Calculated properties

Crystal  Symmetry  System  Functional  Electron affinity [eV]  experiment
Cd1 Se1  -  film with its surfaces parallel to the (10-10) planes, ≈11-Å-thick layer  BLYP  4.27  -
cubic Cs3AlF6  -  (110) surface, t_film = 13.0 Å  r²SCAN+rVV10  0.99  -
orthorhombic ordered Sc0.5Al0.5N  Pmmn  (010) surface, t_film = 10.9 Å  PBEsol  3.06  -
hexagonal O2 W1  P63/mmc  two-dimensional (2D) nanosheet, N = 3 layers  PBE0@PBE  4.33  -
cryolite-type Na3ScCl6  -  (010) surface, t_film = 14.4 Å  RPBE  3.44  -
zinc-blende GaAs  F-43m  (110) surface, 12.2 Å film  PBEsol  3.98  electron affinity 4.07 eV (single crystal, (110) face, photoelectric threshold minus gap)
monoclinic As1 P1  C2  two-dimensional (2D) nanosheet, N = 2 layers  PBE+D3  4.02  -
β-Sn3N4  -  (0001) surface, t_film = 5.2 Å  PBEsol  5.66  -
orthorhombic MgSiN2  Pna21  (010) surface, 16.2 Å film  PBE  2.48  -
trigonal Se1 Sn3 Te2  P-3m1  (10-10) surface, t_film = 7.6 Å  PBEsol  4.45  -
SnGeO4  I41/a  (001) surface, 5.4 Å film  MS2  6.19  -
tetragonal Br1 Cs3 I2  P4/mmm  (110) surface, t_film = 9.4 Å  HSE06@PBE  1.20  -